Computed values

Crystal & Space group & Case & Functional & Electron effective mass [m_e] \\
\hline
Sr$_3$GeS$_4$ & R3m, #160 & - & r2SCAN & 0.32 \\
Cd$_2$As$_3$I & C2/c, #15 & - & r2SCAN & 0.30 \\
zinc metagermanate ilmenite & - & - & r2SCAN & 0.27 \\
BeGeN$_2$ & Pmc2$_1$, #26 & carriers: electrons & HSE06 with spin-orbit coupling where it matters & 0.31 \\
silicon mononitride & Cmc2$_1$, #36 & - & r2SCAN & 0.68 \\
KMn2SbSe & I4mm & - & r2SCAN & 1.37 \\
Al$_2$SiCN$_2$ & Imm2, #44 & - & r2SCAN & 0.34 \\
MgGe$_2$As$_2$S$_2$ & R$\bar{3}$m, #166 & - & HSE06 with spin-orbit coupling where it matters & 0.31 \\
NaAgO & Cmme & - & r2SCAN & 0.94 \\
MgCaGe & Pnma, #62 & - & r2SCAN+rVV10 & 0.56 \\
ZrCuAgS$_3$ & Pmma, #51 & - & r2SCAN & 0.46 \\
calcium hydride bromide & P4/nmm, #129 & - & r2SCAN+rVV10 & 0.75 \\
ScKCs$_2$I$_6$ & Fm$\bar{3}$m, #225 & - & r2SCAN+rVV10 & 2.54 \\
Zr$_2$Zn$_5$Se$_4$Cl$_{10}$ & P2, #3 & - & r2SCAN & 4.00 \\
CuLiO & I4/mmm, #139 & - & r2SCAN & 0.65 \\
AlSiTe & R-3m & - & HSE06 with spin-orbit coupling where it matters & 0.70 \\
In$_5$Se$_5$Br$_3$ & P3m1, #156 & - & r2SCAN+rVV10 & 0.21 \\
SnS2 & I-42d & - & r2SCAN+rVV10 & 0.34 \\
zinc phosphorus triselenide & P$\bar{1}$, #2 & - & r2SCAN & 0.40 \\
Tl2HgSnS4 & I-42m & - & r2SCAN & 0.55 \\
AlPb$_2$SbO$_6$ & R3m, #160 & - & r2SCAN & 0.37 \\
SnAlLuO$_5$ & Pbam, #55 & - & r2SCAN & 0.35 \\